Simulation summary

| compound | symmetry | case | method | result |
|---|---|---|---|---|
| CuAl4InO8 | R3m | on the lattice of CuAl4GaO8 | HSE06 hybrid DFT | average nearest-neighbor distance ⟨dNN⟩ 1.849 angstrom; average distance from the In site to its 6 nearest neighbors 2.078 angstrom |
| B2 RhAl | Pm-3m | +2% biaxial strain in the (111) plane, other dimensions held | r2SCAN meta-GGA | average nearest-neighbor distance ⟨dNN⟩ 2.579 angstrom; shortest Al–X distance (X in the first shell) 2.579 angstrom; longest Al bond length in the first coordination shell 2.625 angstrom |
| Cs2KAlCl6 | Fm-3m | keeping the Cs2KScCl6 lattice | HSE06 hybrid DFT | average nearest-neighbor distance ⟨dNN⟩ 2.746 angstrom; average distance from the Al site to its 6 nearest neighbors 2.354 angstrom |
| Ba2Ag2SeTeF2 | P4mm | (100) in-plane biaxial strain of +3%, no out-of-plane cell relaxation | HSE06 hybrid DFT | average nearest-neighbor distance ⟨dNN⟩ 2.765 angstrom; shortest Ba–X distance (X in the first shell) 2.661 angstrom; longest Ba bond length in the first coordination shell 2.751 angstrom |
| FeGa | Pm-3m | keeping the FeAl lattice | r2SCAN meta-GGA | average nearest-neighbor distance ⟨dNN⟩ 2.469 angstrom; average distance from the Ga site to its 8 nearest neighbors 2.469 angstrom |
| Ba3P2O2Se6 | P-3m1 | keeping the Ba3P2O2S6 lattice | r2SCAN meta-GGA | average nearest-neighbor distance ⟨dNN⟩ 2.113 angstrom; average distance from the Se site to its first coordination shell 2.185 angstrom |
| SrAu2O4 | I4_1/a | keeping the BaAu2O4 lattice | r2SCAN meta-GGA | average nearest-neighbor distance ⟨dNN⟩ 2.127 angstrom; average distance from the Sr site to its 8 nearest neighbors 2.737 angstrom |
| ZrGeO4 | Cmmm | (001) in-plane biaxial strain of +3%, no out-of-plane cell relaxation | r2SCAN meta-GGA | average nearest-neighbor distance ⟨dNN⟩ 1.980 angstrom; shortest Zr–X distance (X in the first shell) 2.079 angstrom; longest Zr bond length in the first coordination shell 2.196 angstrom |
| ordered In0.25Al0.75Sb | P3m1 | (11-20) in-plane biaxial strain of +3%, no out-of-plane cell relaxation | HSE06 hybrid DFT | average nearest-neighbor distance ⟨dNN⟩ 2.744 angstrom; shortest In–X distance (X in the first shell) 2.810 angstrom; longest In bond length in the first coordination shell 2.907 angstrom |
| MgCdPt2In2 | P-4m2 | (001) in-plane biaxial strain of +2%, no out-of-plane cell relaxation | r2SCAN meta-GGA | average nearest-neighbor distance ⟨dNN⟩ 2.782 angstrom; shortest Cd–X distance (X in the first shell) 2.808 angstrom; longest Cd bond length in the first coordination shell 2.808 angstrom |
| Li2MgSiSe3S | P1 | keeping the Li2MgGeSe3S lattice | r2SCAN meta-GGA | average nearest-neighbor distance ⟨dNN⟩ 2.330 angstrom; average distance from the Si site to its 4 nearest neighbors 2.252 angstrom |
| AgCu2SbSe4 | I-42m | on the lattice of AgCu2PSe4 | r2SCAN meta-GGA | average nearest-neighbor distance ⟨dNN⟩ 2.380 angstrom; average distance from the Sb site to its 4 nearest neighbors 2.505 angstrom |
| CoRu3Ni4 | P4/mmm | keeping the CoPt3Ni4 lattice | DFT (PBEsol) | average nearest-neighbor distance ⟨dNN⟩ 2.552 angstrom; average distance from the Ru site to its 12 nearest neighbors 2.610 angstrom |
| CaAu2GeS4 | I222 | keeping the CaAg2GeS4 lattice | r2SCAN meta-GGA | average nearest-neighbor distance ⟨dNN⟩ 2.353 angstrom; average distance from the Au site to its 5 nearest neighbors 2.666 angstrom |
| InNiF6 | R-3 | +3% uniaxial strain along [0001], other dimensions held | r2SCAN meta-GGA | average nearest-neighbor distance ⟨dNN⟩ 1.926 angstrom; shortest In–X distance (X in the first shell) 2.088 angstrom; longest In bond length in the first coordination shell 2.088 angstrom |
| AuAl | Pm-3m | keeping the PdAl lattice | r2SCAN meta-GGA | average nearest-neighbor distance ⟨dNN⟩ 2.642 angstrom; average distance from the Au site to its 8 nearest neighbors 2.642 angstrom |